Computed values

Compound, Symmetry, System, Method, Remark, Result
the aqueous cleavage of the Zr-O bond of Zr(OH)3-OZr(OH)3 (a cluster model of ZrO2) by HCl, -, "3 further explicit waters, etchant at 1 mol/L, its parts already together, a path on which the metal first binds the new group", r²SCAN-D4/SMD//B3LYP-D4, "this method missed its lab check; includes the metal's uptake of water; the metal may hold too few waters; forms with a further bridge, which can be much lower, were left out", "Gibbs energy of the reactant complex relative to the separated reactants (25 °C) -92.2 kJ/mol; Gibbs energy of the first transition state relative to the separated reactants (Zr-Cl forms, 25 °C) -76.9 kJ/mol; Gibbs energy of the intermediate relative to the separated reactants (with the bond whole and a new group other than water on the metal, 25 °C) -104.7 kJ/mol; Gibbs energy of the second transition state relative to the separated reactants (Zr-O breaks, 25 °C) -63.0 kJ/mol; Gibbs energy of the product complex relative to the separated reactants (25 °C) -76.3 kJ/mol"
AlCl3 adsorbed on fluorinated bixbyite In2O3(111) with 3.4 bridging F per nm², -, molecularly adsorbed at 0.56 per nm², RPA@PBEsol//r²SCAN+rVV10, "not checked against measurements; counts from the monomer, though the vapour can be largely dimers; a bond of the surface opens", adsorption energy (negative if bound) -2.64 eV
"monolayer SnS2 on monolayer GaSe (parallel, AbbA BcA stacking)", -, "stacking order: bottom → top, anions: uppercase, in-plane lattices: strained to match", optB86b-vdW, not checked against measurements, electrostatic potential step (vacuum above minus below) -154.8 mV; interlayer shear mode of rigid layers 17.0 cm-1; interlayer breathing mode of rigid layers 29.4 cm-1
amorphous In-Ga-Zn oxide (In:Ga:Zn = 4:2:3), -, "O atom (bonded to 1 In and 2 Zn; 2.86 Å from the defect) at an O vacancy holding two H (charge 0; as two H on metals; the missing O was bonded to 3 In; nearest metals In at 2.0 Å, In at 2.2 Å, In at 2.3 Å, Ga at 3.0 Å and Zn at 3.1 Å)", r²SCAN, not checked against measurements; a learned potential made the glass; with the core hole its sign may differ, initial-state O 1s binding-energy shift (relative to its element's mean in the defect-free film) -0.36 eV; initial-state O 1s binding-energy shift (relative to the same atom without the defect) -0.17 eV
wet-etch step in which aqueous H3O⁺ breaks the Si-F bond of SiH2(SiH3)-F (a model cluster for silicon previously etched with a halogen) by acid hydrolysis, -, "3 additional explicit H₂O, etchant at 1 mol L⁻¹, associative reaction path", DLPNO-CCSD(T)/CBS//B3LYP-D4 plus ωB97M-V/SMD solvation, "this method missed its lab check; no saddle was found, so a constrained structure stands in for it; probably too high, as the hydronium must stay beside the bond", "Gibbs energy of the first transition state relative to the separated reactants (Si-O forms, 25 °C) 57.2 kJ/mol"
HfN, Fm-3m, "Ag migration by the vacancy mechanism, on N's site, paired with a vacancy of N, rich limits set by the pure elements or spontaneous vacancies, ignoring other compounds", RPBE on r²SCAN geometries, the same calculation in r2SCAN missed its lab check; diffusion in real samples may be far faster, activation energy of diffusion with equilibrium vacancies (Hf-rich) 2.83 eV; activation energy of diffusion with equilibrium vacancies (N-rich) 3.59 eV
amorphous SiO2 with 4.1 OH per nm², -, "reaction O-H* + Ru(C6H6)(chd) → O-Ru(C6H6)(chd·H)* (Ru(C6H6)(chd) = (benzene)(1,3-cyclohexadiene)ruthenium) at a full inhibitor layer of bis(dimethylamino)dimethylsilane (bound by SiMe2(NMe2)2 + H* → SiC4H12N* + C2H7N; 2.1 per nm²), 1.45 nm² cell, gas at 10 Pa", transition-state theory on optB88-vdW//r²SCAN+rVV10, not checked against measurements; one patch of a glass that a learned potential made; the slab has a lower form; with estimated vibrations, "Arrhenius activation energy of the reaction from the adsorbed state (250 °C) 2.07 eV; log10 of the rate constant of the reaction from the adsorbed state in s⁻¹ (250 °C) -7.4; log10 of the reverse rate constant in s⁻¹ (250 °C) 6.7; log10 of the forward rate per site in s⁻¹, ignoring the reverse reaction (250 °C) -12.3"
amorphous Si3N4 with 4.3 NH2 and 4.3 NH per nm², -, "reaction N-H* + MoO2(acac)2 → N-MoO2(acac)* + Hacac (MoO2(acac)2 = bis(acetylacetonato)dioxomolybdenum) at a full inhibitor layer of acetic acid (bound by AcOH + NH2* → C2H3O2* + NH3; 4.3 per nm²), less one molecule per cell,, 1.16 nm² cell, gas at 10 Pa", transition-state theory on HSE06-D3(BJ)//r²SCAN+rVV10, not checked against measurements; its edge-sharing tetrahedra may be unusually reactive; one patch of a glass that a learned potential made; the slab has a lower form; with estimated vibrations, log10 of the reverse rate constant in s⁻¹ (250 °C) 0.2; log10 of the reaction probability per collision (250 °C) -12.0
"antipolar orthorhombic (Pbca) ZrO2 with La on 6.25% of the cation sites, Ge on 3.12% of the cation sites and compensating vacancies on 1.56% of the O sites", -, "stress-free, one quasi-random Zr29La2GeO63 cell", r²SCAN, not checked against measurements, shortest edge of the pseudocubic cell 5.075 Å; middle edge of the pseudocubic cell 5.132 Å; longest edge of the pseudocubic cell 5.277 Å
4H-CSi, P6_3mc, "C self-interstitial, 4H polytype, charge -2, on the C site with 4 Si at 1.89 Å, atom: Si with 5 C at 1.84 to 1.97 Å, 2.0 Å from the defect", HSE06 ΔSCF on r²SCAN geometries, such values missed their lab check; the frozen core may make Si's shifts 10 to 20% too large, core-level Si 2p binding-energy shift (relative to the same site in the perfect crystal) -1.13 eV; core-level Si 2p binding-energy shift (relative to the mean over Si's sites in the perfect crystal) -1.11 eV
"slab model of the tetragonal Hf0.5Zr0.5O2 (101) surface (P42/nmc, free-standing, 5 cation layers)", -, "indexed on a 3.6 × 3.6 × 5.2 Å cell, Hf and Zr in alternate planes, with 1 × (3 O replaced by 2 N) on each face per 45 Å² cell", r²SCAN+rVV10, not checked against measurements; it may have no barrier to the lower form; only metastable, mean bond length of N bound to 4 cations (inside the film) 2.20 Å; mean Bader charge of N bound to 4 cations (inside the film) -1.71 e
organosilicate glass (SiCOH) with two methyl groups to three Si (modelled as Si27C18O45H54), -, "reaction Si-O + CH3OH → Si-OCH3 + H-O of one molecule with one Si-O bond, at one 1.63 Å bond picked for a low transition state and for a low product, with the attacked Si bonded to 4 O, and the leaving O to 2 Si at an angle of 126° to the bond, with the molecule beside it, before it reacts", r²SCAN+rVV10, the glass is a bond-switching model, Bader charge of the attacked Si 3.26 e; Bader charge of the leaving O -1.64 e; Bader charge of the molecule's O -1.17 e; Bader charge of the transferred H 0.61 e